DFT results

Crystal & Case & Functional & Remark & Result \\
\hline
aqueous-phase scission of the silicon–oxygen bond in Si(OH)F$_{2}$-OSiH$_{3}$ (a molecular model for SiO$_{2}$) by H$_{2}$SO$_{4}$ & 1 M pre-complexed etchant, +3 explicit H2O, associative route & ωB97M-V/SMD//B3LYP-D4 & this method missed its lab check & electronic energy of the reactant complex relative to the isolated reactants -45.8 kJ mol⁻¹; relative electronic energy of TS1 (Si–O bond forming, separated reactants = 0) -32.9 kJ mol⁻¹; electronic energy of intermediate 1 (adduct) referenced to the infinitely separated reactants -38.3 kJ mol⁻¹; electronic energy of TS2 (H transfer) relative to the separated reactants 3.6 kJ mol⁻¹; ΔE$_{elec}$ of INT2 (adduct) vs. separated reactants -8.9 kJ mol⁻¹; electronic energy of TS3 (Si-O bond cleavage) relative to the separated reactants -0.5 kJ mol⁻¹ \\
aqueous cleavage of the Si-Si bond of SiH(OH)-SiH2 in the ring SiH(OH)(SiH2)4 (a cluster model of amorphous silicon) by OH⁻ & 3 additional explicit water molecules, 1 M etchant, direct pathway without adduct formation & ωB97M-V/SMD//B3LYP-D4 & this method missed its lab check & electronic energy of the reactant complex relative to the isolated reactants -83.8 kJ mol⁻¹; electronic energy of the first transition state relative to the separated reactants (Si-O forms, Si-Si breaks and H transfer) -5.0 kJ/mol; ΔE$_{el}$(INT, bond cleaved, new group on the central atom) vs. separated reactants -103.8 kJ mol⁻¹; electronic energy of TS2 (H transfer) relative to the separated reactants -77.0 kJ mol⁻¹; ΔE$_{elec}$ of the product complex vs. separated reactants -178.2 kJ mol⁻¹ \\
aqueous cleavage of the Si-Si bond of SiH3-SiH3 (a cluster model of silicon) by water (helped by HF) & 3 additional explicit water molecules, 1 M etchant, direct pathway without adduct formation & ωB97M-V/SMD//B3LYP-D4 & this method missed its lab check & electronic energy of the reactant complex relative to the isolated reactants -16.7 kJ mol⁻¹; electronic energy of the transition state relative to the separated reactants (Si-O forms, Si-Si breaks and 5 H transfers) 99.6 kJ/mol; ΔE$_{elec}$ of the product complex vs. separated reactants -89.6 kJ mol⁻¹ \\
Si(OSiH$_{3}$)(OH)$_{2}$-OSiH$_{3}$ + NH$_{4}$⁺/F⁻ (aqueous Si–O cleavage, SiO$_{2}$ cluster model) & 1 M pre-complexed etchant, +3 explicit H2O, associative route & ωB97M-V/SMD//B3LYP-D4 & this method missed its lab check & electronic energy of the reactant complex relative to the isolated reactants -55.3 kJ mol⁻¹; relative electronic energy of TS1 (Si–F bond forming, separated reactants = 0) -40.9 kJ mol⁻¹; E$_{el}$(adduct intermediate) − E$_{el}$(separated reactants) -56.3 kJ mol⁻¹; electronic energy ΔE of the second TS (rupture of the Si–O bond) measured from the separated reactants -15.1 kJ mol⁻¹; ΔE$_{elec}$ of the product complex vs. separated reactants -34.1 kJ mol⁻¹ \\
aqueous HF + H$_{3}$PO$_{4}$ etch step that breaks the Si-O bond of the SiO$_{2}$ model cluster Si(OH)F$_{2}$-OSiH$_{3}$ & 1 M pre-complexed etchant, +3 explicit H2O, associative route & ωB97M-V/SMD//B3LYP-D4 & this method missed its lab check & electronic energy of the reactant complex relative to the isolated reactants -39.9 kJ mol⁻¹; ΔE$_{elec}$ of TS1 (Si–F formation, H transfer) vs. separated reactants -27.9 kJ mol⁻¹; electronic energy of intermediate 1 (adduct) referenced to the infinitely separated reactants -56.2 kJ mol⁻¹; electronic energy of TS2 (H transfer) relative to the separated reactants -29.2 kJ mol⁻¹; ΔE$_{elec}$ of INT2 (adduct) vs. separated reactants -30.7 kJ mol⁻¹; electronic energy of TS3 (Si-O bond cleavage) relative to the separated reactants -33.0 kJ mol⁻¹ \\
aq. HO$_{2}$⁻ oxidation of GeH$_{2}$(SiH$_{3}$)-SiH$_{3}$ (Ge-Si bond, cluster model for SiGe) & microsolvated by 6 additional H2O, c(etchant) = 1 mol/L, oxidation in multiple steps & ωB97M-V/SMD//B3LYP-D4 & this method missed its lab check & electronic energy of the reactant complex relative to the isolated reactants -28.0 kJ mol⁻¹; relative electronic energy of TS1 (Si–O bond forming, separated reactants = 0) -20.8 kJ mol⁻¹; electronic energy of the intermediate relative to the separated reactants (with the bond whole) -40.7 kJ/mol; electronic energy of the second transition state relative to the separated reactants (Ge-O forms, Ge-Si breaks, O-O breaks and H transfer) -0.2 kJ/mol; ΔE$_{elec}$ of the product complex vs. separated reactants -477.3 kJ mol⁻¹ \\
aqueous cleavage of the Si-N bond of Si(SiH3)(NH2)2-NHSiH3 (a cluster model of silicon-rich nitride) by F⁻ & 3 additional explicit H₂O, etchant at 1 mol L⁻¹, associative reaction path & ωB97M-V/SMD//B3LYP-D4 & this method missed its lab check & electronic energy of the reactant complex relative to the isolated reactants -47.1 kJ mol⁻¹; relative electronic energy of TS1 (Si–F bond forming, separated reactants = 0) -22.0 kJ mol⁻¹; electronic energy of intermediate 1 (adduct) referenced to the infinitely separated reactants -48.1 kJ mol⁻¹; electronic energy of TS2 (H transfer) relative to the separated reactants -3.7 kJ mol⁻¹; ΔE$_{elec}$ of INT2 (adduct) vs. separated reactants -11.3 kJ mol⁻¹; ΔE$_{elec}$ of the product complex vs. separated reactants -75.5 kJ mol⁻¹ \\
Si–O bond-breaking reaction of the SiO$_{2}$ model cluster Si(OH)$_{2}$F-OSi(OH)$_{3}$ with HO$_{2}$⁻ (O–O bond retained) in water & 3 additional explicit H₂O, etchant at 1 mol L⁻¹, associative reaction path & ωB97M-V/SMD//B3LYP-D4 & this method missed its lab check & electronic energy of the reactant complex relative to the isolated reactants -118.4 kJ mol⁻¹; relative electronic energy of TS1 (Si–O bond forming, separated reactants = 0) -87.2 kJ mol⁻¹; E$_{el}$(adduct intermediate) − E$_{el}$(separated reactants) -119.7 kJ mol⁻¹; electronic energy ΔE of the second TS (rupture of the Si–O bond) measured from the separated reactants -58.1 kJ mol⁻¹; ΔE$_{elec}$ of the product complex vs. separated reactants -106.6 kJ mol⁻¹ \\
the aqueous cleavage of the Si-O bond of Si(OSiH3)3-OH (a cluster model of SiO2) by NH2O⁻ & 3 further explicit waters, etchant at 1 mol/L, associative path & ωB97M-V/SMD//B3LYP-D4 & this method missed its lab check & electronic energy of the reactant complex relative to the isolated reactants -96.0 kJ mol⁻¹; relative electronic energy of TS1 (Si–O bond forming, separated reactants = 0) -40.7 kJ mol⁻¹; electronic energy of intermediate 1 (adduct) referenced to the infinitely separated reactants -96.3 kJ mol⁻¹; E$_{elec}$ of the Si–O bond-forming transition state TS2 relative to the sum of the isolated reactant energies -54.5 kJ mol⁻¹; ΔE$_{elec}$ of INT2 (adduct) vs. separated reactants -74.2 kJ mol⁻¹; electronic energy of TS3 (Si–O bond cleavage and H transfer) relative to separated reactants -53.0 kJ mol⁻¹ \\
the aqueous cleavage of the Si-O bond of Si(OSiH3)2(OH)-OSiH3 (a cluster model of SiO2) by NH2O⁻ & 3 further explicit waters, etchant at 1 mol/L, associative path & ωB97M-V/SMD//B3LYP-D4 & this method missed its lab check & electronic energy of the reactant complex relative to the isolated reactants -96.4 kJ mol⁻¹; electronic energy of the first transition state (Si–O bond formation with 2 hydrogen transfers) with respect to the isolated reactants -42.1 kJ mol⁻¹; electronic energy of intermediate 1 (adduct) referenced to the infinitely separated reactants -95.5 kJ mol⁻¹; E$_{elec}$ of the Si–O bond-forming transition state TS2 relative to the sum of the isolated reactant energies -55.5 kJ mol⁻¹; ΔE$_{elec}$ of INT2 (adduct) vs. separated reactants -74.4 kJ mol⁻¹; electronic energy of TS3 (Si–O bond cleavage and H transfer) relative to separated reactants -50.8 kJ mol⁻¹ \\
Si cluster model Si(SiH$_{3}$)$_{3}$-H undergoing Si-H oxidation by aqueous ClO⁻ & microsolvated by 3 additional H2O, c(etchant) = 1 mol/L, oxidation in multiple steps & ωB97M-V/SMD//B3LYP-D4 & this method missed its lab check & electronic energy of the reactant complex relative to the isolated reactants -32.8 kJ mol⁻¹; relative electronic energy of TS1 (Si–O bond forming, separated reactants = 0) -7.4 kJ mol⁻¹; E$_{el}$(adduct intermediate) − E$_{el}$(separated reactants) -12.5 kJ mol⁻¹; electronic energy of the second transition state relative to the separated reactants (H-O forms, Si-H breaks and O-Cl breaks) 40.7 kJ/mol; ΔE$_{elec}$ of the product complex vs. separated reactants -427.1 kJ mol⁻¹ \\
aqueous cleavage of the Si-O bond of Si(OH)2-O in the ring Si(OH)2O(SiH2O)4 (a cluster model of SiO2) by F⁻ & 3 additional explicit H₂O, etchant at 1 mol L⁻¹, associative reaction path & ωB97M-V/SMD//B3LYP-D4 & this method missed its lab check & electronic energy of the reactant complex relative to the isolated reactants -69.1 kJ mol⁻¹; relative electronic energy of TS1 (Si–F bond forming, separated reactants = 0) -59.0 kJ mol⁻¹; E$_{el}$(adduct intermediate) − E$_{el}$(separated reactants) -71.6 kJ mol⁻¹; electronic energy ΔE of the second TS (rupture of the Si–O bond) measured from the separated reactants -27.1 kJ mol⁻¹; ΔE$_{elec}$ of the product complex vs. separated reactants -53.8 kJ mol⁻¹ \\
aqueous-phase scission of the scandium–oxygen bond in ScF$_{2}$(H$_{2}$O)-OSc(OH)$_{2}$(H$_{2}$O) (a molecular model for Sc$_{2}$O$_{3}$) by the F⁻ ion & 3 additional explicit water molecules, 1 M etchant, pathway in which the metal first binds the incoming group & ωB97M-V/SMD//B3LYP-D4 & this method missed its lab check; includes the metal's uptake of water; the metal may hold too few waters; forms with a further bridge, which can be much lower, were left out & electronic energy of the reactant complex relative to the isolated reactants -159.9 kJ mol⁻¹; relative electronic energy of TS1 (Sc–F bond forming, separated reactants = 0) -145.1 kJ mol⁻¹; electronic energy of the pre-cleavage intermediate bearing a new non-water ligand on the metal, referenced to the free reactants -189.8 kJ mol⁻¹; electronic energy ΔE of the second TS (rupture of the Sc–O bond) measured from the separated reactants -133.7 kJ mol⁻¹; ΔE$_{elec}$ of the product complex vs. separated reactants -153.9 kJ mol⁻¹ \\
aqueous cleavage of the Si-O bond of Si(OH)2(O⁻)-OSiH3 (a cluster model of SiO2 in an alkali) by HF with H3O⁺ & 1 M pre-complexed etchant, +3 explicit H2O, associative route & ωB97M-V/SMD//B3LYP-D4 & this method missed its lab check & electronic energy of the reactant complex relative to the isolated reactants -142.2 kJ mol⁻¹; relative electronic energy of TS1 (Si–F bond forming, separated reactants = 0) -116.8 kJ mol⁻¹; electronic energy of intermediate 1 (adduct) referenced to the infinitely separated reactants -138.5 kJ mol⁻¹; electronic energy of TS2 (H transfer) relative to the separated reactants -125.2 kJ mol⁻¹; ΔE$_{elec}$ of INT2 (adduct) vs. separated reactants -132.0 kJ mol⁻¹; electronic energy of TS3 (Si-O bond cleavage) relative to the separated reactants -131.0 kJ mol⁻¹ \\
the aqueous cleavage of the Ge-Ge bond of GeH3-GeH3 (a cluster model of germanium) by OH⁻ & 3 further explicit waters, etchant at 1 mol/L, direct path with no adduct & ωB97M-V/SMD//B3LYP-D4 & this method missed its lab check & electronic energy of the reactant complex relative to the isolated reactants -19.0 kJ mol⁻¹; electronic energy of the first transition state relative to the separated reactants (Ge-O forms, Ge-Ge breaks and H transfer) 33.8 kJ/mol; ΔE$_{el}$(INT, bond cleaved, new group on the central atom) vs. separated reactants 19.8 kJ mol⁻¹; electronic energy of TS2 (H transfer) relative to the separated reactants 62.5 kJ mol⁻¹; ΔE$_{elec}$ of the product complex vs. separated reactants -9.0 kJ mol⁻¹ \\
aqueous cleavage of the Si-O bond of Si(OH)3-OSi(OH)3 (a cluster model of SiO2) by water (helped by acetic acid) & 3 additional explicit H₂O, etchant at 1 mol L⁻¹, associative reaction path & ωB97M-V/SMD//B3LYP-D4 & this method missed its lab check & electronic energy of the reactant complex relative to the isolated reactants -75.1 kJ mol⁻¹; electronic energy of the first transition state (Si–O bond formation with 2 hydrogen transfers) with respect to the isolated reactants 7.7 kJ mol⁻¹; electronic energy of intermediate 1 (adduct) referenced to the infinitely separated reactants -13.5 kJ mol⁻¹; E$_{el}$(TS2, 2 H transfers) − E$_{el}$(separated reactants) 10.4 kJ mol⁻¹; ΔE$_{elec}$ of INT2 (adduct) vs. separated reactants -10.0 kJ mol⁻¹; electronic energy of TS3 (Si-O bond cleavage) relative to the separated reactants -8.8 kJ mol⁻¹ \\
the aqueous cleavage of the Si-O bond of SiF3-OSO2OH (a cluster model of SiO2 in sulfuric acid) by H3PO4 & 3 further explicit waters, etchant at 1 mol/L, associative path & ωB97M-V/SMD//B3LYP-D4 & this method missed its lab check & electronic energy of the reactant complex relative to the isolated reactants -105.3 kJ mol⁻¹; relative electronic energy of TS1 (Si–O bond forming, separated reactants = 0) -102.3 kJ mol⁻¹; electronic energy of intermediate 1 (adduct) referenced to the infinitely separated reactants -130.8 kJ mol⁻¹; E$_{elec}$ of the Si–O bond-forming transition state TS2 relative to the sum of the isolated reactant energies -110.8 kJ mol⁻¹; ΔE$_{elec}$ of INT2 (adduct) vs. separated reactants -155.2 kJ mol⁻¹; electronic energy of TS3 (Si–O bond cleavage and H transfer) relative to separated reactants -102.4 kJ mol⁻¹ \\
the aqueous cleavage of the Zn-O bond of Zn(OH)(H2O)2-OIn(OH)2(H2O) (a cluster model of an oxide of In, Ga, Zn or Sn, such as IGZO or ITO) by HF2⁻ & 3 further explicit waters, etchant at 1 mol/L, a path on which the metal first binds the new group & ωB97M-V/SMD//B3LYP-D4 & this method missed its lab check; includes the metal's uptake of water; the metal may hold too few waters; forms with a further bridge, which can be much lower, were left out & electronic energy of the reactant complex relative to the isolated reactants -113.3 kJ mol⁻¹; relative electronic energy of TS1 (Zn–F bond forming, separated reactants = 0) -87.0 kJ mol⁻¹; first-intermediate electronic energy (after the metal binds a new group other than water, before bond cleavage) referenced to the reactants at infinite separation -127.7 kJ mol⁻¹; E$_{elec}$ of the Zn–F bond-forming transition state TS2 relative to the sum of the isolated reactant energies -105.0 kJ mol⁻¹; ΔE$_{elec}$ (separated reactants → Int2, bond intact, new metal-bound group other than H2O) -113.4 kJ mol⁻¹; electronic energy of TS3 (Zn-O bond cleavage) relative to the separated reactants -80.5 kJ mol⁻¹ \\
etch reaction of GeH$_{2}$(GeH$_{3}$)-GeH$_{3}$ with N(CH$_{3}$)$_{4}$⁺/OH⁻ (germanium cluster model, Ge-Ge bond breaking, aqueous) & explicit solvation by 3 extra waters, 1 molar etchant in preassociated form, direct channel, not via an adduct & ωB97M-V/SMD//B3LYP-D4 & this method missed its lab check & electronic energy of the reactant complex relative to the isolated reactants -31.8 kJ mol⁻¹; ΔE$_{el}$(INT, bond cleaved, new group on the central atom) vs. separated reactants 16.6 kJ mol⁻¹; electronic energy of TS2 (H transfer) relative to the separated reactants 55.0 kJ mol⁻¹; ΔE$_{elec}$ of the product complex vs. separated reactants -12.2 kJ mol⁻¹ \\
aqueous oxidation of the Si-H bond of Si(SiH3)(NH2)(OH)-H (a cluster model of silicon with nitrogen) by H2O2 & microsolvated by 3 additional H2O, c(etchant) = 1 mol/L, oxidation in multiple steps & ωB97M-V/SMD//B3LYP-D4 & this method missed its lab check & electronic energy of the reactant complex relative to the isolated reactants -32.6 kJ mol⁻¹; ΔE$_{elec}$ of TS1 (Si–O formation, H transfer) vs. separated reactants 3.3 kJ mol⁻¹; electronic energy of intermediate 1 (adduct) referenced to the infinitely separated reactants -12.1 kJ mol⁻¹; E$_{el}$(TS2, 3 H transfers) − E$_{el}$(separated reactants) 5.2 kJ mol⁻¹; ΔE$_{elec}$ of INT2 (adduct) vs. separated reactants -80.4 kJ mol⁻¹; ΔE$_{elec}$ of the product complex vs. separated reactants -497.2 kJ mol⁻¹ \\
aqueous oxidation of the Si-Si bond of Si(OSiH3)(SiH3)(OH)-SiH3 (a cluster model of silicon with oxygen) by peracetic acid & microsolvated by 3 additional H2O, c(etchant) = 1 mol/L, oxidation in multiple steps & ωB97M-V/SMD//B3LYP-D4 & this method missed its lab check & electronic energy of the reactant complex relative to the isolated reactants -45.2 kJ mol⁻¹; electronic energy of the first transition state (Si–O bond formation with 3 hydrogen transfers) with respect to the isolated reactants 13.3 kJ mol⁻¹; E$_{el}$(adduct intermediate) − E$_{el}$(separated reactants) -16.3 kJ mol⁻¹; electronic energy of the second transition state relative to the separated reactants (Si-O forms, Si-Si breaks, O-O breaks and 2 H transfers) 23.9 kJ/mol; ΔE$_{elec}$ of the product complex vs. separated reactants -605.2 kJ mol⁻¹ \\
the aqueous oxidation of the Si-Si bond of Si(SiH3)2F-SiH3 (a cluster model of silicon) by peracetic acid & 3 further explicit waters, etchant at 1 mol/L, multistep oxidation & ωB97M-V/SMD//B3LYP-D4 & this method missed its lab check & electronic energy of the reactant complex relative to the isolated reactants -35.8 kJ mol⁻¹; electronic energy of the first transition state (Si–O bond formation with 2 hydrogen transfers) with respect to the isolated reactants -11.6 kJ mol⁻¹; E$_{el}$(adduct intermediate) − E$_{el}$(separated reactants) -13.9 kJ mol⁻¹; electronic energy of the second transition state relative to the separated reactants (Si-O forms, Si-Si breaks, O-O breaks and 2 H transfers) 24.6 kJ/mol; ΔE$_{elec}$ of the product complex vs. separated reactants -566.8 kJ mol⁻¹ \\
aqueous-phase Si–N bond scission by F⁻/NH$_{4}$⁺ in the SiN_x model cluster SiF$_{3}$-N(SiH$_{3}$)$_{2}$ & 1 M pre-complexed etchant, +3 explicit H2O, associative route & ωB97M-V/SMD//B3LYP-D4 & this method missed its lab check & electronic energy of the reactant complex relative to the isolated reactants -29.1 kJ mol⁻¹; electronic energy of intermediate 1 (adduct) referenced to the infinitely separated reactants -102.6 kJ mol⁻¹; E$_{elec}$ of the Si–O bond-forming transition state TS2 relative to the sum of the isolated reactant energies -79.8 kJ mol⁻¹; ΔE$_{elec}$ of INT2 (adduct) vs. separated reactants -91.5 kJ mol⁻¹; ΔE(TS3, H transfer) relative to isolated reactants -59.9 kJ mol⁻¹; electronic energy of adduct INT3 minus the sum of the electronic energies of the isolated reactants -74.4 kJ mol⁻¹ \\
aqueous cleavage of the Si-O bond of Si(C3H7)(OH)2-OSiH3 (a cluster model of a low-k film or a silane's monolayer) by OH⁻ & 3 additional explicit H₂O, etchant at 1 mol L⁻¹, associative reaction path & ωB97M-V/SMD//B3LYP-D4 & this method missed its lab check & electronic energy of the reactant complex relative to the isolated reactants -81.3 kJ mol⁻¹; relative electronic energy of TS1 (Si–O bond forming, separated reactants = 0) -29.1 kJ mol⁻¹; E$_{el}$(adduct intermediate) − E$_{el}$(separated reactants) -57.2 kJ mol⁻¹; electronic energy ΔE of the second TS (rupture of the Si–O bond) measured from the separated reactants -46.7 kJ mol⁻¹; ΔE$_{elec}$ of the product complex vs. separated reactants -86.1 kJ mol⁻¹ \\
H$_{3}$O⁺-mediated Y–O bond hydrolysis in Y(OH)$_{2}$(H$_{2}$O)–OY(OH)$_{2}$(H$_{2}$O) (Y$_{2}$O$_{3}$ cluster model) in aqueous solution & with 3 extra water molecules treated explicitly, 1 mol L⁻¹ etchant, via hydrolysis & ωB97M-V/SMD//B3LYP-D4 & this method missed its lab check; includes the metal's uptake of water; the metal may hold too few waters; forms with a further bridge, which can be much lower, were left out & electronic energy of the reactant complex relative to the isolated reactants -215.5 kJ mol⁻¹; TS electronic energy relative to free reactants (Y-O bond breaking) -175.4 kJ mol⁻¹; ΔE$_{elec}$ of the product complex vs. separated reactants -184.4 kJ mol⁻¹ \\
aqueous Si-Ge scission with the HF/H$_{3}$O⁺ pair as the etchant (SiH$_{2}$(GeH$_{3}$)-GeH$_{3}$ cluster for SiGe) & explicit solvation by 3 extra waters, 1 molar etchant in preassociated form, direct channel, not via an adduct & ωB97M-V/SMD//B3LYP-D4 & this method missed its lab check & electronic energy of the reactant complex relative to the isolated reactants -24.2 kJ mol⁻¹; electronic energy of the transition state relative to the separated reactants (Si-F forms, Si-Ge breaks and 3 H transfers) 59.8 kJ/mol; ΔE$_{elec}$ of the product complex vs. separated reactants -90.4 kJ mol⁻¹ \\
the aqueous cleavage of the Zr-O bond of Zr(OH)3-OZr(OH)3 (a cluster model of ZrO2) by HF & 3 further explicit waters, etchant at 1 mol/L, a path on which the metal first binds the new group & ωB97M-V/SMD//B3LYP-D4 & this method missed its lab check; includes the metal's uptake of water; the metal may hold too few waters; forms with a further bridge, which can be much lower, were left out & electronic energy of the reactant complex relative to the isolated reactants -149.0 kJ mol⁻¹; relative electronic energy of TS1 (Zr–F bond forming, separated reactants = 0) -133.5 kJ mol⁻¹; electronic energy of the pre-cleavage intermediate bearing a new non-water ligand on the metal, referenced to the free reactants -191.8 kJ mol⁻¹; electronic energy ΔE of the second TS (rupture of the Zr–O bond) measured from the separated reactants -144.8 kJ mol⁻¹; ΔE$_{elec}$ of the product complex vs. separated reactants -157.2 kJ mol⁻¹ \\
the aqueous cleavage of the Hf-O bond of Hf(OH)3-OHf(OH)3 (a cluster model of HfO2) by HF & 3 further explicit waters, etchant at 1 mol/L, a path on which the metal first binds the new group & ωB97M-V/SMD//B3LYP-D4 & this method missed its lab check; includes the metal's uptake of water; the metal may hold too few waters; forms with a further bridge, which can be much lower, were left out & electronic energy of the reactant complex relative to the isolated reactants -153.6 kJ mol⁻¹; relative electronic energy of TS1 (Hf–F bond forming, separated reactants = 0) -153.0 kJ mol⁻¹; electronic energy of the pre-cleavage intermediate bearing a new non-water ligand on the metal, referenced to the free reactants -219.5 kJ mol⁻¹; electronic energy of TS2 (Hf-O bond cleavage and H transfer) relative to the separated reactants -164.1 kJ mol⁻¹; ΔE$_{elec}$ of the product complex vs. separated reactants -178.8 kJ mol⁻¹ \\
Hf–O bond cleavage in Hf(OH)$_{3}$-OHf(OH)$_{3}$ (a cluster model of HfO$_{2}$) by OH⁻ in aqueous solution & no further explicit waters, etchant at 1 mol/L, hydrolysis & ωB97M-V/SMD//B3LYP-D4 & this method missed its lab check; includes the metal's uptake of water; the metal may hold too few waters; with so few waters the separated reactants lie too high, so the etchant seems too reactive; forms with a further bridge, which can be much lower, were left out & electronic energy of the reactant complex relative to the isolated reactants -140.5 kJ mol⁻¹; TS electronic energy relative to free reactants (Hf-O bond breaking) -53.3 kJ mol⁻¹; ΔE$_{elec}$ of the product complex vs. separated reactants -52.7 kJ mol⁻¹ \\
the aqueous cleavage of the Si-Si bond of Si(OSiH3)(SiH3)2-SiH3 (a cluster model of silicon under its native oxide) by HF2⁻ & 3 further explicit waters, etchant at 1 mol/L, direct path with no adduct & ωB97M-V/SMD//B3LYP-D4 & this method missed its lab check & electronic energy of the reactant complex relative to the isolated reactants -27.6 kJ mol⁻¹; electronic energy of the first transition state relative to the separated reactants (Si-F forms, Si-Si breaks and H transfer) 30.1 kJ/mol; ΔE$_{el}$(INT, bond cleaved, new group on the central atom) vs. separated reactants 14.4 kJ mol⁻¹; E$_{el}$(TS2, 2 H transfers) − E$_{el}$(separated reactants) 26.8 kJ mol⁻¹; ΔE$_{elec}$ of the product complex vs. separated reactants -154.4 kJ mol⁻¹ \\
Si-N bond breaking in silicon oxynitride (modeled by the cluster Si(NHSiH$_{3}$)(OSiH$_{3}$)(OH)-NHSiH$_{3}$) by H2O with assistance from H$_{3}$PO$_{4}$ in aqueous solution & 3 additional explicit H₂O, etchant at 1 mol L⁻¹, associative reaction path & ωB97M-V/SMD//B3LYP-D4 & this method missed its lab check & electronic energy of the reactant complex relative to the isolated reactants -39.1 kJ mol⁻¹; relative electronic energy of TS1 (Si–O bond forming, separated reactants = 0) -29.4 kJ mol⁻¹; electronic energy of intermediate 1 (adduct) referenced to the infinitely separated reactants -45.7 kJ mol⁻¹; electronic energy of TS2 (H transfer) relative to the separated reactants -39.6 kJ mol⁻¹; ΔE$_{elec}$ of INT2 (adduct) vs. separated reactants -48.7 kJ mol⁻¹; electronic energy of TS3 (Si-N bond cleavage) relative to the separated reactants -41.2 kJ mol⁻¹ \\
the aqueous cleavage of the Si-N bond of Si(NH2)3-N(CH3)SiH3 (a cluster model of SiCN) by acid hydrolysis with H3O⁺ & 3 further explicit waters, etchant at 1 mol/L, associative path & ωB97M-V/SMD//B3LYP-D4 & this method missed its lab check & electronic energy of the reactant complex relative to the isolated reactants -92.3 kJ mol⁻¹; relative electronic energy of TS1 (Si–O bond forming, separated reactants = 0) -85.9 kJ mol⁻¹; electronic energy of intermediate 1 (adduct) referenced to the infinitely separated reactants -100.1 kJ mol⁻¹; electronic energy of TS2 (H transfer) relative to the separated reactants -78.8 kJ mol⁻¹; ΔE$_{elec}$ of INT2 (adduct) vs. separated reactants -80.7 kJ mol⁻¹; electronic energy of TS3 (2 H transfers) relative to the separated reactants -68.6 kJ mol⁻¹ \\